Simulation summary

Compound, Symmetry, System, Method, Result
GaAl7N8, Cm, -, hybrid DFT (HSE06), magnetic moment 0.00 μB per atom
strontium metaborate (SrB2O4), No. 60, -, hybrid DFT (HSE06), computed least direct gap 6.94 eV
ordered GaAs0.75P0.25, No. 215, -, r2SCANh, volume 21.9 Å³ per atom
Pd5B, No. 14, S at an interstitial site, DFT (r2SCAN), binding energy of one added S atom -0.98 eV; volume that one added S atom takes up 19.9 Å³; change of the cell's net moment with one S atom added 0.00 μB
W2Al, No. 164, (21-30) slab, DFT (r2SCAN), surface energy 2.76 J/m²
Mg23Zn8SnS32, No. 111, -, r2SCANh, computed band gap 2.28 eV
AgCu2SbSe4, No. 121, -, DFT (r2SCAN), volume 24.2 Å³ per atom
Ag2HgSiSe4, No. 121, -, r2SCAN+rVV10, volume 25.4 Å³ per atom
Rb3As, P63/mmc, -, DFT (r2SCAN), formation energy -0.40 eV per atom
Ba2SbI, No. 166, -, r2SCAN+rVV10, magnetic moment 0.00 μB per atom
Y2Al3Si, No. 25, -, DFT (r2SCAN), shear modulus 50 GPa; Young's modulus 123 GPa
Tl3AgTe2, No. 14, neutral missing Ag atom, r2SCAN+rVV10, change of the net moment by a vacancy 0.00 μB
ordered InTe0.5S0.5, No. 156, -, rev-vdW-DF2, density 4.33 g/cm³; energy above competing phases 126 meV/atom
Na3GdI2Br4, No. 5, -, "r2SCAN+U, at the ground state's structure", estimated depth of Ce³⁺'s 5d level below the conduction band 0.72 eV
ordered BeSnAs1.5P0.5, No. 5, -, hybrid DFT (HSE06), computed band gap 1.36 eV
TlGe3SbTe5, No. 160, -, "the study of doping limits (r2SCAN, against HSE06's band edges)", n-type doping limit below the conduction-band bottom 0.71 eV; p-type doping limit above the valence-band top -0.02 eV; lower doping limit -0.02 eV